Calculated properties

We ran rev-vdW-DF2 with HSE06 band edges on Sn_{Ga} in ordered Ga0.125Al0.875N (Cm) (ordered structure, atoms exchanged with the bulk elements) (remark: not checked against measurements) and found that its formation energy with Fermi level in mid gap is 2.21 eV and its most stable charge with Fermi level in mid gap is 1 e.

We ran r2SCAN on polar orthorhombic (Pca21) ZrO2 with Sr on 3.12% of the cation sites and compensating vacancies on 1.56% of the O sites (clamped to the polar phase's (111) plane at +2% biaxial strain, in its own lowest orientation, one quasi-random Zr31SrO63 cell) (remark: not checked against measurements) and found that its shortest edge of the pseudocubic cell is 5.118 Å, its middle edge of the pseudocubic cell is 5.152 Å and its longest edge of the pseudocubic cell is 5.343 Å.

We ran HSE06 on Co_{C} in 3C-SiC (remark: a further charge may be stable; this method missed its lab check) and found that its highest stable charge is 2 e and its lowest stable charge is 0.00 e.

When the gas-phase dissociative electron attachment e⁻ + SiMe3(OCH2CF3) → SiMe2(OCH2CF3)⁻ + CH3 is calculated with ωB97M-V//ωB97X-D3(BJ) (remark: not checked against measurements), the thermochemical threshold energy at 0 K is 2.63 eV.

When Mn_{Cu} in Al2Cu (I4/mcm) is calculated with r2SCAN + defect scattering theory (remark: not checked against measurements; it's magnetic in only some functionals), the residual resistivity in the dilute limit (averaged over directions) is 7.38 μΩ cm per at.%, the residual resistivity in the dilute limit (along a) is 7.45 μΩ cm per at.% and the residual resistivity in the dilute limit (along c) is 7.26 μΩ cm per at.%.

We ran ωB97M-V//ωB97X-D3(BJ) on the gas-phase dissociation MgCl(OtBu)⁻ → MgCl⁻ + OtBu (remark: not checked against measurements) and found that its dissociation energy at 0 K is 3.18 eV.

We ran HSE06 ΔSCF on r2SCAN+rVV10 geometries on a C atom (in a molecule with no bond to the surface; bonded to 3 H and O) of intact adsorbed Hf(MeCp)2Me(OMe) on amorphous SiO2 surface at a coverage of 4.1 OH per nm² (surface concentration Γ = 0.69 nm⁻²) (remark: its lab check passed, but had no case like this; one small patch, and a learned potential made the glass; the surface is metastable, as it has a lower form) and found that its core-level C 1s binding energy (from the vacuum level of the adsorbate-free surface, calibrated to one measured line) is 291.84 eV.

When the Mn(CO)2 + Br⁻ channel of DEA to gaseous MnBr(CO)2 is calculated with CCSD(T)//ωB97X-D3(BJ) (remark: not checked against measurements; spin-contaminated), the thermochemical threshold energy at 0 K is 0.45 eV.